First-principles data

Crystal & Space group & System & Functional & Result \\
\hline
monoclinic RbNaH2O2 & Pm & -3% uniaxial strain along [001], other dimensions held & PBEsol & lowest optical-branch frequency at the BZ center (negative for an imaginary mode) -225.7 1/cm; one-third of the trace of the high-frequency dielectric tensor 2.368 \\
orthorhombic MnCoPtPd & Pmm2 & - & PBE & net magnetization 0.00 μ_B/atom \\
tetragonal TiNbN2 & P4/mmm & -1.5% biaxial strain in the (001) plane & PBEsol & DOS within ~0.2 eV of E_F 0.456 states/eV per atom; Fermi-surface average of v_F 7.762 10⁵ m/s; strain energy 10.82 meV/atom; avg. in-plane stress (+ = tension) -11.63 GPa \\
orthorhombic AlSi2O6 & C222 & - & PBEsol & longest O–X distance (X = first-shell neighbor) 1.737 Å \\